TaNiB (Cmcm, #63) / CHGNet 0.3.0 (machine-learned potential) / cell volume per atom 11 Å3/atom
CdHg2Zn2Te5 (I-4m2, #119) / DFT (PBEsol) / elastic stiffness coefficient c44 23.64 GPa / ν_H 0.330 / v_L (polycrystal) 3.174 km/s / transverse elastic wave velocity in the polycrystal 1.598 km/s / Θ_D (elastic) 168.6 K
Ti3ZnAl2(101) slab (P4/mmm, #123), 10.8 Å thick film / PET-OMat-S (machine-learned potential) / surface energy γ 1.8 J/m²
Mn2CrCGe (I4/mcm), (100) surface, 5.2 Å film / HSE03 (remark: doubtful: it includes the strain energy of another functional's geometry) / surface energy γ 1.3 J/m²
V4Mo3(0001) slab (R-3m, #166), 18.6 Å thick film / HSE06 hybrid DFT / workfunction 3.8 eV
Mg2YPd (Cmcm, #63), Cu_Pd, 1 of 6 replaced / DFT (PBEsol) / substitution energy 1.4 eV
Ag2SiSe3 (P2_1/c, #14) / r2SCAN+rVV10 (remark: doubtful: it includes the strain energy of another functional's geometry) / formation energy -0.3 eV/atom
Ta2Mo3S10, neutral Mo_Ta (site 2 of 2) in a sheet, periodic cell with 30 atoms / r2SCAN+D3(BJ)-ATM / theoretical largest gap near E_F 1.148 eV / theoretical energy separation between the highest filled and lowest empty states 0.000 eV
InGaAl3Sb5 (Imm2) / HSE06 hybrid DFT / theoretical largest gap near E_F 1.256 eV / theoretical energy separation between the highest filled and lowest empty states 1.256 eV
YbPdPb(10-10) slab (P-62m, #189), 20.3 Å thick film / r2SCAN meta-GGA / average nearest-neighbor distance ⟨d_NN⟩ 2.902 Å / geometric slab thickness excluding atomic radii 18.75 Å / minimum atomic pair distance r_min 2.814 Å
Ga4PAsSb2 (Amm2, #38) / HSE06 hybrid DFT / theoretical largest gap near E_F 0.712 eV / theoretical energy separation between the highest filled and lowest empty states 0.712 eV
MgLa2Ni4Sb3 (P-4m2, #115), neutral v_Sb (4-fold site), 30-atom supercell, elemental reference states / r2SCAN meta-GGA / formation energy E_f 4.3 eV
Pt4InP (P4/mmm), neutral Pt-on-In antisite, 24-atom cell, from the pure elements / SevenNet-l3i5 (machine-learned potential) / formation energy E_f 1.7 eV
TaAlN2(11-20) slab (P3m1, #156), 6.2 Å thick film / PET-OMat-S (machine-learned potential) / surface energy γ 1.5 J/m²
Zr2FePd9 (P4/mmm, #123), neutral C_i, periodic cell with 24 atoms / r2SCAN+rVV10 / near-E_F spin polarization -43.91 % / net spin magnetization integrated over the cell 7.346 μB
In3Al2PAs4 (Imm2, #44) / HSE06 hybrid DFT / cell volume per atom 25 Å3/atom
CuPt-ordered In2PAs (R3m), (11-20) surface, 8.5 Å film / DFT (PBEsol) / surface energy γ 0.6 J/m²
Zr2V3Cr (R-3m, #166), Ta_V, 1 of 12 replaced / r2SCAN meta-GGA / substitution energy 0.1 eV
Fe5Co4Ni (P4/m, #83), neutral v_Fe (next to 8 Co), 30-atom supercell, elemental reference states / PET-OMat-S (machine-learned potential) / formation energy E_f 1.7 eV
Mg3Zn4O7 (C2/m, #12), neutral v_Zn (site 2 of 2), periodic cell with 28 atoms / DD-RSH-CAM / net spin magnetization integrated over the cell 2 μB
Y4SnC2Bi(11-20) slab (P-6m2, #187), 3.6 Å thick film / MACE-MPA-0 (machine-learned potential) / surface energy γ 0.8 J/m²
VNi7 (Amm2, #38) / HSE06 hybrid DFT / electronic density of states near the Fermi level (within about 0.4 eV) 0.784 states/eV per atom
AuNi5Se8 (F-43m, #216), neutral v_Se (next to 1 Au and 3 Ni), 28-atom supercell, elemental reference states / TM (remark: doubtful: it includes the strain energy of another functional's geometry) / formation energy E_f 1.4 eV
In2Al3PAs4 (Cm), (010) surface, 8.2 Å film / HSE06 hybrid DFT / theoretical min. direct gap 1.870 eV